First-principles data

* Co1 Ni2 Y3 [Pnma]: DFT-r2SCAN largest spin moment within a sphere 1.21 μB, best other order less best altermagnet -12 meV per magnetic atom
* Sb1 Te5 Y5 [C2/m]: r2SCAN+rVV10 electrons per atom (filled shells, Y 4d) 2.1, electrons per atom (filled shells, Sb 5s) 1.5, band centre from the Fermi level (filled shells, Sb 5s) -10.07 eV, electrons per atom (filled shells, Sb 5p) 3.9, band centre from the Fermi level (filled shells, Sb 5p) -3.12 eV, electrons per atom (filled shells, Te 5s) 1.7
* Mg2 Rh1 Sc1 [I4/mmm]: DFT-r2SCAN electrons per atom (filled shells, Sc 3d) 2.0, band centre from the Fermi level (filled shells, Sc 3d) -2.07 eV, electrons per atom (filled shells, Rh 4d) 8.6, band centre from the Fermi level (filled shells, Rh 4d) -2.74 eV
* N3 Sc4 Si3 Ti2 [C2/c]: DFT-r2SCAN nearest neighbours (Ti–N) 2.09 Å, nearest neighbours (Sc–N) 2.22 Å, nearest neighbours (Si–Si) 2.52 Å